According to the Boltzmann equation for a metal (r²SCAN, scaled by Ziman's formula, with PBEsol's spin-orbit correction), PbSn3As4 [Cmmm] (spin-orbit: if heavy) has a r2SCAN Ziman electron-phonon resistivity at 77 K, SOC-corrected where applicable of 3.15 μΩ·cm.